Simulation summary

PdAu [C2/m] was studied in WC, where its near-Fermi-level density of states (DOS, window half-width ≈ 0.2 eV) equals 0.876 states/eV per atom and its average electron speed at the Fermi level equals 3.422 10⁵ m/s. Cr1 Ru1 Ta1 V1 [P4mm, #99] was studied in r2SCAN meta-GGA, where its near-Fermi-level density of states (DOS, window half-width ≈ 0.2 eV) equals 0.354 states/eV per atom and its average electron speed at the Fermi level equals 3.784 10⁵ m/s. Within LDA (VWN), Hf2CAs [P63/mmc] is found to have a near-Fermi-level density of states (DOS, window half-width ≈ 0.2 eV) of 0.506 states/eV per atom. Ba2AuTlO4 [P4/mmm] (on the lattice of Ba2AuInO4) was studied in LAK, where its near-Fermi-level density of states (DOS, window half-width ≈ 0.2 eV) equals 0.022 states/eV per atom. Au1 Pt2 Zn1 [P4/mmm, #123] was studied in DFT-LDA, where its near-Fermi-level density of states (DOS, window half-width ≈ 0.2 eV) equals 0.757 states/eV per atom and its average electron speed at the Fermi level equals 4.202 10⁵ m/s. Within r2SCAN+SOC, LuAl [Pm-3m] (-0.8% uniaxial strain along [001]) is found to have a near-Fermi-level density of states (DOS, window half-width ≈ 0.2 eV) of 0.366 states/eV per atom, an average electron speed at the Fermi level of 6.863 10⁵ m/s, an E_strain of 0.148 meV atom⁻¹ and a uniaxial stress (+ tensile, − compressive) of -0.266 GPa. Within r2SCAN meta-GGA, C15 NbCr₂ (+1.6% uniaxial strain along [001], other dimensions held) is found to have a near-Fermi-level density of states (DOS, window half-width ≈ 0.2 eV) of 1.004 states/eV per atom, an E_strain of 3.343 meV atom⁻¹ and a uniaxial stress (+ tensile, − compressive) of 4.868 GPa. Cu1 Sn1 Ti1 Zn1 [Pmmm, #47] was studied in HSE06 hybrid DFT, where its near-Fermi-level density of states (DOS, window half-width ≈ 0.2 eV) equals 0.314 states/eV per atom, its average electron speed at the Fermi level equals 6.219 10⁵ m/s, its VRH shear modulus G equals 64.06 GPa, its VRH Young's modulus equals 161.1 GPa, its ν_VRH equals 0.257 and its polycrystalline P-wave velocity equals 5.076 km/s. YIn [Pm-3m] (on the lattice of YAg) was studied in BLYP, where its near-Fermi-level density of states (DOS, window half-width ≈ 0.2 eV) equals 0.488 states/eV per atom, its average electron speed at the Fermi level equals 3.914 10⁵ m/s, its polarization-averaged intraband plasma energy equals 3.435 eV and its orientationally averaged ρλ figure of merit equals 25.67 10⁻¹⁶ Ω m². Within HSE06+D3(BJ), 2H-TaS₂ (+1.5% uniaxial strain along [1-100]) is found to have a near-Fermi-level density of states (DOS, window half-width ≈ 0.2 eV) of 0.607 states/eV per atom, an E_strain of 2.416 meV atom⁻¹ and a uniaxial stress (+ tensile, − compressive) of 3.016 GPa. Within HISS, Ag1 Zn3 [Cmmm, #65] is found to have a near-Fermi-level density of states (DOS, window half-width ≈ 0.2 eV) of 0.190 states/eV per atom and an average electron speed at the Fermi level of 13.19 10⁵ m/s. Within AM05, TaNb2Cr2Mo [Cmmm] (+1.2% biaxial strain in the (010) plane) is found to have a near-Fermi-level density of states (DOS, window half-width ≈ 0.2 eV) of 0.813 states/eV per atom.